HfZr2AlN [Cmcm]
functional: DFT (r2SCAN)
calculated energy band gap: 0.00 eV